[r2SCAN] Ba2YbIrO6 [Fm-3m], at 600 K: frequency below which phonons contribute 50% of κL in 100 nm grains = 99 cm⁻¹, frequency below which phonons contribute 90% of κL in 100 nm grains = 277 cm⁻¹